First-principles data

When the reaction [C2H5O]* + MoOCl4 → Cl* + [C2H5O]MoOCl3 at a full inhibitor layer of ethanol (bound by EtOH → C2H5O* + ½ H2; 6.7 per nm²) on pristine TiN(100) (1.78 nm² supercell) is calculated with optB88-vdW//r2SCAN+rVV10 (remark: not checked against measurements; from a constrained structure, not a true saddle), the ΔE‡ relative to the separated reactants is 0.55 eV.

We ran PBEsol ΔSCF on r2SCAN+rVV10 geometries on a C atom (bonded to H, 2 C and Co; one of 5 alike) of intact adsorbed CoCp(CO)2 on am-Al2O3 with a surface OH concentration of 7.2 per nm² (surface coverage 0.90 nm⁻²) (remark: not checked against measurements; one small patch, and a learned potential made the glass; the surface is metastable, as it has a lower form) and found that its core-level C 1s binding-energy shift (relative to C bonded to H, 2 C and Co in gaseous CoCp(CO)2) is -0.29 eV.

We ran HSE06 on Si on C's site in 4H-SiC (P63mc) (4H polytype, charge +1, spin 1/2, on the quasi-cubic site of C, about C1 symmetry, nucleus: Si with 3 C at 1.85 to 1.87 Å and 1 Si at 2.22 Å, 2.22 Å from the atom with the most spin) (remark: the isotropic part lacks core polarization) and found that its smallest-magnitude principal value of the ²⁹Si hyperfine tensor is 15.7 MHz, its median-magnitude eigenvalue of A(²⁹Si) is 17.0 MHz and its ²⁹Si A-tensor eigenvalue of greatest magnitude is -40.3 MHz.

When the elementary reaction SiF* → F* + Si* on the Si-terminated (011) surface of PtSi in the b < a < c axis setting is calculated with optB88-vdW//rev-vdW-DF2 (remark: the same calculation in rev-vdW-DF2 missed its lab check), the forward activation barrier from the adsorbed reactant is 0.76 eV.

When N at an interstitial site in β-gallia (C2/m) (charge +2, spin 1/2, about C1 symmetry, nucleus: Ga with 6 O at 1.90 to 2.05 Å, 2.77 Å from the atom with the most spin) is calculated with DD-PBE0 on HSE06 geometries (remark: the isotropic part lacks core polarization), the gallium-69 contact hyperfine constant is 125 MHz and the axial hyperfine coupling constant b of ⁶⁹Ga (with A∥ = a + 2b) is 7.42 MHz.

When a defect pair of a vacant O site and an Al dopant on a Ti site in rutile (titania) (charge +2, spin 1/2, about C1 symmetry, nucleus: O with 2 Ti at 1.86 to 2.12 Å and 1 Al at 1.89 Å, 2.58 Å from the atom with the most spin) is calculated with HSE06, the ¹⁷O Fermi contact term is -8.38 MHz, the axial component of the ¹⁷O hyperfine tensor, (A∥ − A_iso)/2 is -5.34 MHz, the net spin within the atom's Voronoi cell is 0.029 electrons, the net s-electron spin within the atom's projector augmented-wave sphere is 0.001 electrons and the l = 1 component of the spin population in the atom's PAW sphere is 0.026 electrons.

We ran ωB97M-V//ωB97X-D3(BJ) on the H⁻ + ZrCl3⁺ ion-pair channel of gas-phase ZrHCl3 under electron impact (remark: not checked against measurements) and found that its E_th (thermochemical, 0 K) is 10.04 eV.

When the removal of one surface atom as Ru(g) on pristine RuAl(110) surface (1.00 nm² surface cell) is calculated with rev-vdW-DF2//r2SCAN+rVV10 (remark: not checked against measurements; an upper bound; r2SCAN+rVV10's magnetism here may be an artefact), the removal energy at the easiest site found, with any ligands taken from the surface is 7.73 eV.

We ran r2SCAN on P63mc ZnO containing 2.6×10²¹ cm⁻³ of H_O substitutional defects (6.25% of O sites) (neutral impurities periodically arranged on sites of 3m symmetry, cell dimensions from r2SCAN for the undoped crystal) (remark: the same calculation in HSE06 missed its lab check; another form is close in energy, and other methods may prefer it) and found that its SOC-induced change in the optical effective mass (undoped host, rigid-band approximation, same electron concentration) is 0.0 %.

When gas-phase fragmentation of the WF5Cl⁻ anion to Cl⁻ and neutral WF5 is calculated with ωB97M-V//ωB97X-D3(BJ) (remark: not checked against measurements), the dissociation energy D_0 is 3.09 eV.

When the dissociation of Al(CH3CH(CH3)O)I2* into AlI2* and CH3CH(CH3)O* on Al-terminated Al3Ti(110) is calculated with rev-vdW-DF2, the Al-O bond length in the transition state (breaking bond) is 2.65 Å, the imaginary frequency of the transition state (magnitude, rigid slab) is 200 cm-1, the net QTAIM charge on the adsorbate in the transition state is -1.53 e and the E_ZPE(TS) − E_ZPE(IS) is -0.03 eV.

We ran r2SCAN on Y2Ni2Ga (Immm) (relaxed using the r2SCAN functional, a the shortest axis and c the longest) and found that its mean Fermi velocity v_F is 4.62 ×10⁵ m/s.

When an In atom (with a share of the trapped electrons; neighbours O at 2.04, 2.14, 2.32 and 2.46 Å; nearest metal In at 2.84 Å; 3.39 Å from the defect) at interstitial H (charge -1; as a hydroxyl; nearest metals Ga at 2.3 Å, Ga at 2.3 Å, Zn at 2.4 Å, Zn at 2.5 Å and In at 3.2 Å) in InGaZnO4 (amorphous, quench rate = 270 K/ps) is calculated with r2SCAN (remark: such values missed their lab check, which had only other elements; a learned potential made the glass; metals trap two of the electrons, and in HSE06 such forms are almost never as stable as charge +1; includes a lasting rearrangement of the glass), the ¹¹⁵In quadrupolar coupling constant C_Q is -330 MHz and the electric field gradient asymmetry parameter is 0.82.

When a freestanding polar orthorhombic (Pmn2_1) HfO2 (110) slab with 5 cation layers (indexing cell 3.4 Å × 5.1 Å × 3.8 Å, H2O uptake of 2 per 47 Å² per side) is calculated with r2SCAN+rVV10 (remark: not checked against measurements; sensitive to the arrangement of H), the relaxation of the metal-layer spacing d_1,2 compared with the bulk crystal (first layer on the side with the higher vacuum energy level) is -0.8 %, the relaxation of the metal-layer spacing d_2,3 compared with the bulk crystal (first layer on the side with the higher vacuum energy level) is 0.5 %, the relaxation of the metal-layer spacing d_3,4 compared with the bulk crystal (first layer on the side with the higher vacuum energy level) is 0.6 % and the relaxation of the metal-layer spacing d_4,5 compared with the bulk crystal (first layer on the side with the higher vacuum energy level) is -0.9 %.

When the reaction Ru(dmpd)2 → C14H21Ru* + H* (by C-H scission; Ru(dmpd)2 = bis(2,4-dimethylpentadienyl)ruthenium) at a full inhibitor layer of bis(dimethylamino)dimethylsilane (bound by SiMe2(NMe2)2 → SiC6H17N2* + ½ H2; 1.9 per nm²) on bare ruthenium(0001) (1.57 nm² supercell) is calculated with optB88-vdW//r2SCAN+rVV10 (remark: not checked against measurements; the inhibitors move aside, over an unknown barrier), the ΔE‡ relative to the separated reactants is 1.32 eV, the transition-state energy relative to the adsorbed state is 2.26 eV and the shift of the transition-state energy by the inhibitor, inhibited less uninhibited surface, each at its best site is 3.93 eV.

We ran RPBE//r2SCAN+rVV10 on the reaction Zr* + F* + H2(g) → ZrH* + HF(g) at a top Zr atom (originally bonded to 6 F) on β-ZrF4 (100) surface (1.54 nm² surface cell) (remark: not checked against measurements) and found that its reaction energy of the ligand's uptake is 1.97 eV.

We ran r2SCAN+rVV10 on the reaction Hf(NEtMe)4 → C12H31HfN4* + H* (by C-H scission; Hf(NEtMe)4 = tetrakis(ethylmethylamido)hafnium) at a full inhibitor layer of aniline (bound by aniline → C6H6N* + ½ H2; 2.0 per nm²) on bare W(110) (1.48 nm² cell) (remark: an unconfirmed saddle) and found that its net Bader charge of the reacting W atom at the TS is 0.21 e, its net Bader charge of the reacting C atom at the TS is 0.17 e and its net Bader charge of the reacting H atom at the TS is -0.18 e.

When iridium (Fm-3m) (under (001)[110] shear, all other stress components relaxed) is calculated with PBEsol (remark: past the first instability in r2SCAN), the Cauchy shear stress at 10.5% shear strain is 26.3 GPa, the Cauchy shear stress at 14% shear strain is 31.7 GPa, the Cauchy shear stress at 17.5% shear strain is 33.8 GPa and the Cauchy shear stress at 21% shear strain is 32.8 GPa.

We ran r2SCAN+rVV10 on an anatase cell of 16 TiO2 units with 1 Be and 2 Ta occupying Ti positions (most stable configuration found, fully relaxed cell, P1 symmetry, ideal anatase axes with a ≤ b) (remark: this method missed its lab check; the cell is polar, so this may be a frozen ferroelectric's response) and found that its soft-mode frequency along the a axis is 252 cm-1, its b-axis soft-mode frequency is 258 cm-1, its frequency of the c-polarised soft phonon is 319 cm-1, its relative weight of the soft mode in the phonon part of the permittivity (E ∥ a) is 0.32, its soft-mode dielectric strength normalised to the sum over all polar phonons (E ∥ b) is 0.11 and its Δε_soft/ε_ion along c is 0.11.

We ran PBE0-D3(BJ)//ωB97X-D3(BJ) on cleavage of the FeH(CO)–H bond in gas-phase FeH2(CO) (remark: not checked against measurements; a ground state's spin is unsure) and found that its dissociation energy at 0 K is 1.68 eV.

When an O atom (bonded to 1 Ga and 2 Zn; 3.21 Å from the defect) at interstitial H (charge -1; as H on metal; nearest metals Zn at 1.7 Å, Zn at 1.8 Å, Zn at 2.6 Å, Zn at 3.3 Å and Zn at 3.3 Å) in amorphous gallium zinc oxide with an atomic Ga:Zn ratio of 1:5 is calculated with r2SCAN (remark: not checked against measurements; a learned potential made the glass; usually not the lowest form at this charge; without the cell's charged background, about 0.2 eV higher per unit of positive charge; with the core hole its sign may differ), the O 1s binding energy shift without final-state effects, relative to the O average in the defect-free film is -0.13 eV and the O 1s binding energy shift in the initial-state approximation, relative to the same atom without the defect is 0.04 eV.

When a Fe dopant on an Al site in zinc-blende aluminum arsenide (F-43m) (charge state 0, 5 unpaired spins, defect concentration 1e20 cm⁻³) is calculated with PBEsol (partly with r2SCAN force constants) + T-matrix and Boltzmann transport (remark: the same calculation in r2SCAN missed its lab check; leaves out scattering by the defect's spin or reorientation), the lattice thermal conductivity suppression (1 − κ_L/κ_L,0) at 300 K is 39 % and the excess thermal resistivity at 300 K is 9.2 m K/kW.

We ran HSE06 on r2SCAN geometries on W interstitial at the interstitial-type Frank partial dislocation in silicon (Fd-3m) (Burgers vector 1/3⟨111⟩, line along ⟨110⟩, fault plane (111), core structure: 5/7 ring, with every atom fourfold, one defect per 15.4 Å of line) (remark: the same calculation in r2SCAN missed its lab check) and found that its E_b to the dislocation (q = 0, E_b > 0 attractive) is 1.42 eV.

We ran ωB97M-V without VV10//ωB97X-D3(BJ) on gaseous AlHF (name: fluorohydridoaluminium) (remark: not checked against measurements) and found that its isotropic static electronic polarizability is 5.53 Å³.

We ran LAK on r2SCAN geometries on an O atom (bonded to 3 In and 1 Zn; 3.48 Å from the defect) at interstitial H (charge -1; as H on metal; nearest metals In at 1.8 Å, Ga at 1.8 Å, In at 3.1 Å, Ga at 3.1 Å and In at 3.4 Å) in amorphous multicomponent oxide with In, Ga and Zn cations in a mole ratio of 3:1:1 (remark: such values missed their lab check; a learned potential made the glass; usually not the lowest form at this charge) and found that its ¹⁷O quadrupolar coupling constant C_Q is -2.15 MHz.

We ran r2SCAN-D4//ωB97X-D3(BJ) on the gas-phase dissociative ionization e⁻ + GaMe2(OtBu) → GaMe2 + OtBu⁺ (rearranged) + 2 e⁻ (remark: not checked against measurements) and found that its E_th (thermochemical, 0 K) is 9.85 eV.

When the recoil ejection of Ge from the surface of bare Ge(100) p(2x2) slab with tilted dimers (kick along the outward normal to the Ge atom, which has 3 Ge-Ge bonds to the surface and is outermost, 1.28 nm² cell at 0 K) is calculated with RPBE on r2SCAN geometries (remark: the same calculation in r2SCAN missed its lab check on differences between elements' cohesive energies), the unrelaxed binding energy of Ge (cost of removal as a neutral atom, all atoms fixed) is 4.39 eV.

We ran r2SCAN on a regular Si atom (as a self-trapping site) near the interface of Si4O5N2 on Si(001) (0.6 Å into the amorphous Si4O5N2 from interface 1, at a site bonded to 1 N + 3 O, Fermi level at the VBM of Si) (remark: one site in one model; not checked against measurements) and found that its energy to form charge state 0 from the neutral as-built site is 0.00 eV.

We ran r2SCAN-D4//ωB97X-D3(BJ) on the gas-phase dissociative electron attachment e⁻ + InH2(SMe) → InH(SMe)⁻ + H (remark: not checked against measurements) and found that its E_th (thermochemical, 0 K) is 1.02 eV.

We ran r2SCAN on HSE06 geometries on a vacant Hf site in ordered Hf0.5Zr0.5O2 (Pc) (polar orthorhombic phase, Hf and Zr in alternate (001) planes, charge -1, spin 1/2, about C1 symmetry, nucleus: Zr with 7 O at 1.98 to 2.29 Å, 4.63 Å from the atom with the most spin) (remark: the state is in doubt; the isotropic part is numerically unsure by about 3 MHz; the isotropic part lacks core polarization; in a test radical the isotropic part was over 25% off the all-electron value) and found that its ⁹¹Zr isotropic hyperfine coupling constant is -0.09 MHz.

When the etch step (*CH2)(*O)2SiF + HF(g) + NH3(g) → (*CH2)(*O)SiF2 + *OH + NH3(g) (HF breaking the Si-O back bond, with NH3 as the proton's relay; CH2 in place of one of the site's O neighbours) on OH-terminated SiO2(101) (α-cristobalite, single silanols, 4.9 OH nm⁻²) (1.63 nm² surface cell) is calculated with r2SCAN+rVV10 (remark: not checked against measurements; a better way to the gas may need less), the E_des of the gaseous product is 0.64 eV.

We ran rev-vdW-DF2 on SiBr2I2 adsorbed on Si-terminated Mo3Si(110) and found that its ΔE_ZPE,ads is 0 eV, its net charge of the adsorbed species by Bader analysis is -0.66 e, its adsorption-induced work function shift Δφ for a surface area of 1.35 nm² per adsorbate is 0.30 eV and its wavenumber of the stiffest harmonic adsorbate mode is 406 cm-1.